Calculated properties

| Crystal | Case | Functional | Remark | k_t² [%] |
|---|---|---|---|---|
| wz-Al0.67Sc0.33N with a cation-site Y concentration of 16.7% | (0001) epitaxial film, -2% biaxial strain, alloy modeled by one Al24Sc16Y8N48 SQS | DFT-PBEsol | the same calculation in r2SCAN+rVV10 missed its lab check | 20.9 |
| wz-AlN with a cation-site Cr concentration of 16.7% | unstressed, disorder represented by a single Al40Cr8N48 quasirandom cell | r²SCAN+rVV10 | this method missed its lab check; the gap is narrow, which makes responses unsure | 7.5 |
| wz-AlN with a cation-site In concentration of 25% | unstressed, disorder represented by a single Al36In12N48 quasirandom cell | DFT-HSE06 | the same calculation in r2SCAN+rVV10 missed its lab check | 5.5 |
| wz-ZnO with a cation-site Cd concentration of 8.33% | unstressed, disorder represented by a single Zn44Cd4O48 quasirandom cell | DFT-HSE06 | not checked against measurements | 7.7 |
| wurtzite-structure GaN containing 16.7 at.% magnesium and 8.33 at.% tantalum relative to total cations | unstressed, disorder represented by a single Ga36Mg8Ta4N48 quasirandom cell | DFT-PBEsol | not checked against measurements | 3.3 |
| wurtzite Al0.75Sc0.25N with Hf on 4.17% of the cation sites and C on 4.17% of the anion sites | stress-free, one quasi-random Al34Sc12Hf2C2N46 cell | DFT-PBEsol | the same calculation in r2SCAN+rVV10 missed its lab check | 21.8 |
| wz-GaN with a cation-site In concentration of 33.3% | unstressed, disorder represented by a single Ga32In16N48 quasirandom cell | DFT-PBEsol | not checked against measurements | 2.3 |
| Ca,O-codoped wurtzite Al0.75Sc0.25N with 4.17% of the cation sites occupied by Ca and 4.17% of the anion sites by O | unstressed, disorder represented by a single Al34Sc12Ca2N46O2 quasirandom cell | r²SCAN+rVV10 | this method missed its lab check | 16.1 |